{"formula": "SrCe3S6", "sg": "P21/m", "xc": "r2SCAN+rVV10", "transport spin polarization [%]": 100}
{"formula": "Fe8Mn3CuO16", "sg": "R3m", "xc": "r2SCAN+U", "transport spin polarization [%]": 98}
{"formula": "Na4Np3TiS8", "sg": "R-3m", "xc": "r2SCAN", "transport spin polarization [%]": 100}
{"formula": "PuCePBr2", "sg": "P3m1", "xc": "r2SCAN+rVV10", "transport spin polarization [%]": -67}
{"formula": "Cr3RbF9", "sg": "P6/mmm", "xc": "r2SCAN+U", "transport spin polarization [%]": 100}
{"formula": "FeBa2O4", "sg": "I4/mmm", "xc": "r2SCAN+U", "transport spin polarization [%]": 100}
{"formula": "FeCo3Se4", "sg": "Cm", "xc": "r2SCAN", "transport spin polarization [%]": 100}
{"formula": "Sr8CrRh3O16", "sg": "I-42m", "xc": "r2SCAN", "transport spin polarization [%]": -100}
{"formula": "Eu4P2I3", "sg": "P-3m1", "xc": "r2SCAN+rVV10", "transport spin polarization [%]": 100}
{"formula": "Pu3AgK4S8", "sg": "C2/m", "xc": "r2SCAN+rVV10", "transport spin polarization [%]": 100}
{"formula": "TlSr4Al2O9", "sg": "I4/mmm", "xc": "r2SCAN", "transport spin polarization [%]": -39}
{"formula": "UNiTlS3", "sg": "Cmcm", "xc": "r2SCAN", "transport spin polarization [%]": 100}
{"formula": "UHg2F6", "sg": "P-31m", "xc": "r2SCAN+rVV10", "transport spin polarization [%]": -7}
{"formula": "Mn2YbSr3O8", "sg": "Amm2", "xc": "r2SCAN+U", "transport spin polarization [%]": 100}
{"formula": "Pu3RhNa3S8", "sg": "R-3m", "xc": "r2SCAN", "transport spin polarization [%]": 100}
{"formula": "Rb2Ni2PuS4", "sg": "C2/m", "xc": "r2SCAN", "transport spin polarization [%]": 100}
{"formula": "KMnHfS3", "sg": "Cmcm", "xc": "r2SCAN", "transport spin polarization [%]": -100}
{"formula": "InCe3K3Se8", "sg": "R-3m", "xc": "r2SCAN+rVV10", "transport spin polarization [%]": 100}
{"formula": "BeCeBaSe4", "sg": "P21/m", "xc": "r2SCAN+rVV10", "transport spin polarization [%]": -25}
{"formula": "Ac3N3Br", "sg": "R-3", "xc": "r2SCAN+rVV10", "transport spin polarization [%]": -4}
{"formula": "RaCeMn2O5", "sg": "P4/mmm", "xc": "r2SCAN+U", "transport spin polarization [%]": -27}
{"formula": "AlAg2F6", "sg": "P21/c", "xc": "r2SCAN", "transport spin polarization [%]": -100}
{"formula": "InCe2K2S6", "sg": "C2/m", "xc": "r2SCAN+rVV10", "transport spin polarization [%]": 100}
{"formula": "K2Ce2PuS6", "sg": "C2/m", "xc": "r2SCAN+rVV10", "transport spin polarization [%]": 100}